Computed values

orthorhombic CsCuScF6 [Imma] | r²SCAN | energy separation to the next valence band of the same spin: 0.63 eV